DFT results

compound & symmetry & functional & magnetization M [Bohr magnetons per atom] \\
\hline
V$_{4}$CSe$_{5}$ & C2/m, no. 12 & r²SCAN & 0.0 \\